First-principles data

grain boundary diffusion of O in bcc Mo along the Σ5(210)[001] symmetric tilt boundary | PBEsol (remark: the same calculation in r2SCAN missed its lab check; the saddle lies below the minimum in this method, so it's no true barrier) | change in diffusion activation energy from bulk to boundary (direction of lowest activation energy): 0.85 eV | Qgb,min − Q_bulk + E_seg: -1.77 eV
Ag self-diffusion along the Σ11 (113)[1-10] symmetric tilt grain boundary in fcc Ag | r2SCAN (remark: this method missed its lab check; may depend on the cell's width) | change in diffusion activation energy from bulk to boundary (direction of lowest activation energy): -0.48 eV
Cu self-diffusion along the Σ27 (115)[1-10] symmetric tilt grain boundary in fcc Cu | RPBE (remark: the same calculation in r2SCAN missed its lab check; may depend on the cell's width) | change in diffusion activation energy from bulk to boundary (direction of lowest activation energy): -0.64 eV
GB diffusion of Pd in the Σ5 (310)[001] symmetric tilt GB of fcc Au | PBEsol (remark: the same calculation in r2SCAN missed its lab check; may depend on the cell's width) | change in diffusion activation energy from bulk to boundary (direction of lowest activation energy): -0.59 eV | Qgb,min − Q_bulk + E_seg: -0.57 eV
Cu diffusion along the Σ3 (112)[1-10] symmetric tilt grain boundary in fcc Al | r2SCAN (remark: this method missed its lab check; may depend on the cell's width) | change in diffusion activation energy from bulk to boundary (direction of lowest activation energy): -0.58 eV | Qgb,min − Q_bulk + E_seg: -0.81 eV
self-diffusion along the symmetric tilt grain boundary of hcp Ti (boundary plane (112̄1), tilt axis [11̄00]) | RPBE (remark: the same calculation in r2SCAN missed its lab check; not relaxed in its magnetic state; may depend on the cell's width) | change in diffusion activation energy from bulk to boundary (direction of lowest activation energy): -0.99 eV